formula	space group	case	method	remark	result	measured
hcp Al	P63/mmc	+3.6% shear strain between [0001] and [11-20]	HSEsol	-	computed band gap 0.00 eV	unstrained Al (phase not stated): band gap = 0 eV (a metal, no gap)
Co7 In1	Fm-3m	5 GPa	PBEsol	-	density of states within about 0.2 eV of the Fermi level 1.518 states/eV per atom; spin polarisation near the Fermi level -74.22 %; largest spin moment on one atom 1.584 μB	-
Co7 Ti1	P-6m2	-1.5% isotropic strain within the (0001) plane	r2SCAN	doubtful	density of states within about 0.2 eV of the Fermi level 0.916 states/eV per atom; spin polarisation near the Fermi level -69.59 %; largest spin moment on one atom 1.845 μB; energy relative to the unstrained cell 7.025 meV/atom; mean in-plane stress, positive in tension -6.600 GPa	-
Co3 Pt1 Si4 Zr2	P-4m2	-	r2SCAN	-	formation energy -0.80 eV/atom	-
Fe2 Rh1 Zr3	P4/mmm	-	TM	-	magnetic moment 0.16 μB/atom	-
silicon pyrophosphate	P6_3/m	+1% isotropic strain within the (0001) plane	PBEsol	-	lattice constant a 4.786 Å; lattice constant c 12.02 Å; density 2.813 g/cm³; mean distance to the nearest neighbour 1.551 Å; shortest distance from P to its first shell of neighbours 1.521 Å; longest distance from P to its first shell of neighbours 1.569 Å	unstrained SiP2O7 (AIII, monoclinic, P21/c): density = 3.046 g/cm³ (single crystal, X-ray density, X-ray diffraction)
CuV2O6	P-1	-2.4% biaxial strain in the (001) plane	N12-SX	-	magnetic moment 0.11 μB/atom	-
Al1 Mg1 Ru1	Amm2	-	r2SCAN	-	density of states within about 0.2 eV of the Fermi level 0.352 states/eV per atom	-
Hf2 Pt1 S6	R-3	2 GPa	HSE06+D3(BJ)	-	onset of strong absorption (10 per μm) 2.329 eV; reflectance at 589 nm 34.27 %; refractive index at 193 nm 2.296; extinction coefficient at 193 nm 1.807	-
MAX-phase niobium gallium carbide	-	+1% strain along the [0001] axis, no transverse cell relaxation	LDA	-	density of states within about 0.2 eV of the Fermi level 0.441 states/eV per atom	-
Au2 Lu1 Sn1	Fm-3m	-	PBEsol	-	formation energy -0.66 eV/atom	-
MgFeRh4Al2	P4/mmm	-	PBEsol	-	magnetic moment 0.54 μB/atom	-